Compound & Space group & System & Theory & Remark & Result \\
\hline
Sb_4 cluster on graphene & - & most stable configuration found, no reaction with the surface & r2SCAN+rVV10 & this method missed its lab check & energy released per atom when isolated adatoms aggregate into the cluster (positive if exothermic) 2.22 eV; binding energy of one atom to the rest of the adsorbed cluster, relative to an isolated adatom (positive if bound) 3.71 eV; energy released per atom on forming the adsorbed cluster from free gas-phase atoms (positive if exothermic) 2.39 eV; ΔE of fission into supported clusters of size 2 and 2 3.24 eV \\
OSG (SiCOH) with one methyl group per Si atom (modeled as Si22C22O33H66) & - & one Ne atom, in the limiting constriction of one cell, whose centre lies 1.28 Å from the nearest atom of the undistorted network, shortest contact 2.22 Å for Ne···H & r2SCAN on r2SCAN+rVV10 geometries & not checked against measurements; the glass is a bond-switching model & activation energy for permeation, from the gas phase to the top of the easiest path through the glass 0.33 eV; migration barrier from the lowest-energy site to the highest saddle point on the most favorable path through the glass 0.36 eV \\
the gas-phase dissociative electron attachment e⁻ + PH(NH2) → PH⁻ + NH2 & - & - & CCSD(T)//ωB97X-D3(BJ) & not checked against measurements; a structure keeps a stray imaginary mode & thermochemical threshold at 0 K 2.26 eV \\
fluorinated wurtzite ZnO(0001) (5.6 bridging F/nm²) after adsorption of 5.5 HF/nm² & - & 1.08 nm² surface cell & r2SCAN+rVV10 & a rebuilt layer, which a real surface needn't reach; from a provisional projection; the polar slab has an unscreened field & mean pre-modification ICOHP of the unbroken back bonds to Zn for a lifted surface O atom that binds 1 added H -1.94 eV; mean post-modification ICOHP of the unbroken back bonds to zinc for a lifted surface oxygen atom bonded to 1 of the added hydrogen atoms -1.67 eV \\
one H substituting for O in amorphous In-Ga-Zn oxide (In:Ga:Zn = 5:1:3) & - & averaged over sites, Fermi level at EC, chemical potentials from ½O2 and ½H2 & DD-PBE0 & a learned potential made the glass; not checked against measurements & formation energy of the defect in the +1 charge state 3.19 eV \\
amorphous Ga2O3 (a-Ga2O3) & - & Ga atom (neighbours O at 1.80, 1.80, 1.87 and 1.88 Å; nearest metal Ga at 2.86 Å; 2.11 Å from the defect) at an O vacancy (charge +1; the missing O was bonded to 3 Ga; nearest metals Ga at 1.8 Å, Ga at 2.1 Å, Ga at 3.0 Å, Ga at 3.2 Å and Ga at 3.3 Å) & r²SCAN & a learned potential made the glass; this form is never the stable one in HSE06 & integrated s spin density within the atom's PAW sphere 0.001 electrons; spin-up minus spin-down p occupancy of the atom's PAW sphere 0.003 electrons; net spin of d character in the atom's projector augmented-wave sphere 0.005 electrons \\
splitting of adsorbed CO into adsorbed carbon and oxygen atoms on the (211) surface of iridium already carrying 3.7 oxygen atoms per square nanometer & - & surface cell area 1.09 nm² & RPBE//rev-vdW-DF2 & not checked against measurements & reaction energy with each species adsorbed separately 2.22 eV \\
P42/nmc tetragonal HfO2, Mg on 3.12% of cation sites, compensating O vacancies on 1.56% of O sites & - & εxx = εyy = 0% referred to the polar phase's (001) plane, this phase's own lowest-energy orientation, one SQS realization, Hf31MgO63 & r2SCAN+rVV10 & this method missed its lab check; the tetragonal cell is distorted, and is tetragonal only on average; the atoms moved further after the cell was relaxed, which leaves some stress & mean static dielectric constant at fixed strain 33.0; static εzz at fixed strain, z along the film normal and the fourfold axis normal to z 46.7; lowest principal static dielectric constant at constant strain 19.4; intermediate principal component of the static permittivity tensor (clamped) 32.7; largest eigenvalue of the static dielectric tensor at fixed strain 47.0 \\
amorphous InGaZnO4 with 6.9 OH per nm² & - & inhibitor layer of butanethiol (bound by BuSH + OH* → C4H9S* + H2O), 1.16 nm² cell & rev-vdW-DF2//r2SCAN+rVV10 & r2SCAN+rVV10 missed its lab check on layers' densities and losses; one patch of a glass that a learned potential made; the slab has a lower form & saturation density of molecules, until sites are exhausted or further molecules bind over 1.0 eV more weakly than the first 5.2 molecules per nm² \\
the gas-phase reaction TeH(vinyl) → TeH + vinyl & - & - & PBE0-D3(BJ) & - & Te-C bond distance to the departing ligand in the reactant complex 2.094 Å; overall Wiberg-Mayer bond order between the leaving ligand and the rest of the complex 1.02; relaxed stretching force constant of the bond being broken 242 N/m; net charge on the dissociating ligand in the undissociated reactant from Bader analysis -0.27 e; electronic dissociation energy to unrelaxed fragments 303 kJ mol⁻¹ \\
GaLi2Pt & F-43m & at the r2SCAN equilibrium geometry & PBEsol & - & product of bulk resistivity and electron mean free path, ρ₀λ, for constant mean free path 8.61 ×10⁻¹⁶ Ω m² \\
gaseous SiF4(NHMe2)⁻ & - & doublet, in loosely held pieces, anion of: (dimethylamine)tetrafluorosilicon & ωB97X-D3(BJ) & the ion is at best metastable & smallest Si–F separation 1.637 Å; d(Si–N) 3.985 Å \\